DFT results

With PBEsol, we obtain for a neutral La monovacancy (V_La) in La₂Ni₄GeSi₃ (#115) (30-atom cell) a density of states within about 0.4 eV of the Fermi level of 0.625 states/eV per atom.